Simulation summary

gaseous SiCl3(OSiH3)⁻, doublet, anion of: trichloro(siloxy)silane / ωB97X-D3(BJ) / shortest central atom–ligand distance d(Si–Cl) 2.120 angstrom / maximum centre-to-ligand Si–Cl distance 2.303 angstrom / distance from the silicon centre to a ligand oxygen atom 1.659 angstrom / smallest Cl-Si-Cl angle (at the central atom) 97 degrees / largest Cl-Si-Cl angle (at the central atom) 158 degrees / smallest Cl-Si-O angle (at the central atom) 94 degrees
gaseous SiCl3(OMe)⁺, doublet, cation of: trichloro(methoxy)silane / ωB97X-D3(BJ) / shortest central atom–ligand distance d(Si–Cl) 1.973 angstrom / maximum centre-to-ligand Si–Cl distance 1.984 angstrom / silicon–oxygen distance 1.788 angstrom / smallest Cl–Si–Cl valence angle 115 ° / widest angle at silicon between two Si–Cl bonds 117 ° / smallest Cl–Si–O valence angle 98 °
gaseous SiCl3(acac), acac: acetylacetonato / PBE0-D3(BJ) / closest Si-Cl separation between the central atom and its ligands 2.064 angstrom / longest Si–Cl coordination distance at the Si center 2.116 angstrom / closest Si-O separation between the central atom and its ligands 1.719 angstrom / longest Si–O coordination distance at the Si center 1.869 angstrom / IAO net atomic charge on the central silicon atom 1.32 e / q_Bader(Si), central atom 3.08 e
gaseous SiCl2(C2H4)⁻, doublet, rearranged, anion of: dichloro(ethylene)silicon / ωB97X-D3(BJ) / minimum internuclear distance r_min(Si–Cl) 2.208 angstrom / minimum internuclear distance r_min(Si–C) 1.975 angstrom